Fr4RbHg3F12 (Im-3m) was studied in DFT-r2SCAN (remark: without LO-TO splitting), where its highest Γ-point phonon frequency equals 457 cm^-1.